Calculated properties

| Crystal | Symmetry | Case | Theory | Remark | Result |
|---|---|---|---|---|---|
| additional O atom in a-Ni55W45 | - | mean of the per-cell values | DFT-r2SCAN | not checked against measurements; a cell of the glass isn't fully settled; the settled glass's own saddles weren't calculated, which makes the barrier unsure; a learned potential made the glass | zero-point correction to the activation energy of permeation (from triplet O2 gas) 0.02 eV |
| Si2ON2 | Cmc21 | P on Si's site | r2SCAN with HSE06 band edges | an unsure finite-size correction; this method missed its lab check on levels | zero-phonon energy for hole capture at a centre of charge -3 5.43 eV; Franck–Condon shift for hole capture at charge -3 1.26 eV; mean phonon energy Eph for capture of a hole by the -3 charge state 69 meV; lower-bound Huang-Rhys factor for capture of a hole by the defect with charge -3 18.2; classical NMP hole-capture barrier (initial charge state -3) 3.45 eV; 300 K emission peak width (FWHM) for capture of a VBM hole by the -3 charge state 0.74 eV |
| monoclinic gallium sesquioxide | - | Li_{Ga}-S_{O} pair, lowest-energy configuration for each charge state | DFT-r2SCAN | not checked against measurements | ε(2-/0) − Ev 1.62 eV; dε(0/-2)/dP, referenced to the VBM 11 meV/GPa; pressure coefficient of EC − ε(0/-2) 34 meV/GPa |
| CH3CH(CH3)OH* → CH3C(CH3)OH* + H* on Ir(111) at a MeCp precoverage of 1.9 nm⁻² | - | in-plane cell area 1.61 nm² | rev-vdW-DF2 | this method missed its lab check on clean surfaces' barriers; any barrier to entering the layer is left out | Ea,app (from the gas-phase reactant) 0.09 eV |
| MoSi2 | I4/mmm | Rh on Si's site, rich limits set by the pure elements or spontaneous vacancies, ignoring other compounds | optB86b-vdW on r2SCAN geometries | not checked against measurements; may not be converged with the cell's size | heat of solution of bulk rhodium at the Mo-rich limit 1.76 eV; heat of solution of bulk rhodium at the Si-rich limit 2.45 eV |
| reaction Ru(tmm)(CO)3* → Ru(CH2C(CH)CH2)(CO)3* + H* on Al-terminated RuAl(100) precovered with 16.1 H per nm² | - | 1.61 nm² cell, tmm: trimethylenemethane | harmonic transition-state theory on rev-vdW-DF2 | this method missed its lab check on clean surfaces' barriers; may be too fast, as any rise to the separated fragments isn't counted | 200 °C forward rate constant, log10(k/s⁻¹) 1.5; 300 °C forward rate constant, log10(k/s⁻¹) 3.6; 400 °C forward rate constant, log10(k/s⁻¹) 5.1 |
| amorphous 1:3:6 indium-gallium-zinc oxide | - | O atom (neighbours Ga at 1.82 Å (which has 4 O), Zn at 1.92 Å (4 O), In at 2.15 Å (5 O); 2.73 Å from the defect) at an O vacancy with one H 2.3 Å away (charge -1; as H on metal; the missing O was bonded to 1 Ga and 3 Zn; the metals nearest to the vacant site are Ga at 1.5 Å, Zn at 1.7 Å, Zn at 1.7 Å, Zn at 2.6 Å and In at 3.4 Å) | DFT-r2SCAN | such values missed their lab check; a learned potential made the glass; metals trap two of the electrons, and in HSE06 such forms are almost never as stable as charge +1 | ¹⁷O quadrupole coupling C_Q (eQV_zz/h) 4.42 MHz; EFG tensor asymmetry 0.21 |
| Ga diffusion along the Σ7 (21-30)[0001] symmetric tilt grain boundary in hcp Ru | - | - | RPBE | the same calculation in r2SCAN missed its lab check; may depend on the cell's width | Em(Ga_Ru–V_Ru) along [0001] 1.78 eV; Ga interstitial(cy) migration barrier along [0001] 0.95 eV; Ga interstitial(cy) migration barrier along [4-510] 3.04 eV |